DFT results

When Nb4Ba3O12 (No. 229) is calculated with r2SCAN, the average volume per atom is 14.0 Å3/atom. We ran r2SCAN on Mn5Ba5O14 (No. 40) and found that its average volume per atom is 13.6 Å3/atom.